tetragonal Cs2CaCl2I2 [I4/mmm], +3% uniaxial strain along [100] by r2SCAN meta-GGA => volume per atom 41.9 A^3/atom
L12 PtPd3 [Pm-3m] by r2SCAN meta-GGA => volume per atom 15.0 A^3/atom
tetragonal Fr2KSbH2F4 [I4/mmm] by PET-MAD-S 1.6 (machine-learned potential) => volume per atom 22.1 A^3/atom
trigonal HfMoS3Te [P3m1], at 1 GPa by DFT-LDA => volume per atom 19.4 A^3/atom